DFT (PBEsol) predicts that polar orthorhombic Hf₀.₅Zr₀.₅O₂ (space group Pca2_1) with 3.12% of the cations replaced by Ga and 1.56% of the anions replaced by F (stress-free, one Zr₁₆Hf₁₅GaO₆₃F SQS, monodomain, 1 = long axis, 3 = polarization direction with fluorite as the nonpolar reference) (remark: not checked against measurements) has a piezoelectric constant e33 of -1.49 C m⁻², a piezoelectric constant e31 of -1.77 C m⁻², a piezoelectric constant e32 of -1.61 C m⁻², a piezoelectric constant e15 of -0.33 C m⁻² and a piezoelectric constant e24 of 0.72 C m⁻².
r2SCAN meta-GGA predicts that an O atom (bonded to 3 Ga; 2.67 Å from the defect) at an O vacancy with one H 2.4 Å away (charge -1; as H on metal; the missing O was bonded to 4 Ga; the metals nearest to the vacant site are Ga at 1.2 Å, Ga at 1.5 Å, Ga at 3.2 Å, Ga at 3.4 Å and Ga at 3.4 Å) in Ga₂O₃ (amorphous) (remark: such values missed their lab check; a learned potential made the glass; metals trap two of the electrons) has a ¹⁷O quadrupolar coupling constant C_Q of 7.40 MHz and a quadrupolar asymmetry of 0.14.
r2SCAN+rVV10 on r2SCAN geometries predicts that one impact of a neutral 25 eV Xe atom on free monolayer of h-BN (incident along the normal, on a line that passes 0.71 Å from B at the top and 0.73 Å from N at the top, slab at 0 K, at the moment of the greatest force on the projectile) (remark: not checked against measurements; one trajectory, not a mean) has a potential energy U, with U = 0 for the slab at rest and the projectile infinitely far away of 7.84 eV.
r2SCAN with semicore states predicts that an O atom (bonded to 1 Ga and 2 Zn at 1.84 to 2.03 Å) in amorphous GaZnO_x (Ga/Zn = 1/2) (pristine, quenched model 6) (remark: such values missed their lab check; a learned potential made the glass) has a ¹⁷O quadrupolar coupling constant C_Q of 3.96 MHz.